First-principles data

Formula; Space group; Case; Functional; Remark; Anisotropic component (A∥ − A_iso)/2 of the ⁹¹Zr hyperfine tensor [MHz]
monoclinic ZrO2; P21/c; Ga on Zr's site next to Ge on Zr's site, charge 0, spin 1/2, about C1 symmetry, nucleus: Zr with 7 O at 2.02 to 2.37 Å, 2.37 Å from the atom with the most spin; PBEsol on HSE06 geometries; "a lower, rearranged state exists; the isotropic part lacks core polarization"; -2.27
ordered Hf0.5Zr0.5O2; #7; Sc–Ti complex (ScHf–TiHf), polar orthorhombic phase, Hf and Zr in alternate (001) planes, charge 0, spin 1/2, about C1 symmetry, nucleus: Zr with 7 O at 2.02 to 2.29 Å, 2.28 Å from the atom with the most spin; DD-PBE0 on HSE06 geometries; "hardly checked against measurements for such a metal; a lower, rearranged state exists; the isotropic part lacks core polarization"; -0.38